Within r2SCANh, TiTa2O4N2 in P-1 is found to have a net magnetic moment μ of 0.00 Bohr magnetons per atom.

GdCuO2 in P63/mmc was studied in r²SCAN, where its net magnetic moment μ equals 0.00 Bohr magnetons per atom.

cubic Na4Ni2Si19 in P4_232, no. 208 was studied in HSE06, where its net magnetic moment μ equals 0.00 Bohr magnetons per atom.

Within r²SCAN, tetragonal Tl8SeSBr4 in I-4, no. 82 is found to have a net magnetic moment μ of 0.00 Bohr magnetons per atom.

tetragonal TiNb2Ga in P4_2/mmc, no. 131 was studied in r²SCAN, where its net magnetic moment μ equals 0.00 Bohr magnetons per atom.

Within r2SCAN+rVV10, cubic PtBi3 in Im-3, no. 204 is found to have a net magnetic moment μ of 0.00 Bohr magnetons per atom.

tetragonal KBa2Sb2O7 in I4/mmm, no. 139 was studied in r²SCAN, where its net magnetic moment μ equals 0.00 Bohr magnetons per atom.

SiBO3 in R3 was studied in r²SCAN, where its net magnetic moment μ equals 0.00 Bohr magnetons per atom.

Within r²SCAN, HfTa4C3 in R-3m is found to have a net magnetic moment μ of 0.00 Bohr magnetons per atom.

Within r²SCAN, orthorhombic VRhB3 in Cmcm, no. 63 is found to have a net magnetic moment μ of 0.00 Bohr magnetons per atom.

FePt12O16 in Fm-3 was studied in r2SCAN+U (remark: the magnetic order is undecided), where its net magnetic moment μ equals 0.17 Bohr magnetons per atom.

Within r²SCAN, monoclinic Ba2PbSc2S6 in C2/c, no. 15 is found to have a net magnetic moment μ of 0.00 Bohr magnetons per atom.

Within r²SCAN, B4 magnesium selenide is found to have a net magnetic moment μ of 0.00 Bohr magnetons per atom.

Within r²SCAN, hexagonal Sc2NSe in P6_3/mmc, no. 194 is found to have a net magnetic moment μ of 0.00 Bohr magnetons per atom.

orthorhombic Li2PbSe3 in Cmc2_1, no. 36 was studied in r2SCAN+rVV10, where its net magnetic moment μ equals 0.00 Bohr magnetons per atom.

tetragonal CaPdSi3 in I4mm, no. 107 was studied in r²SCAN, where its net magnetic moment μ equals 0.00 Bohr magnetons per atom.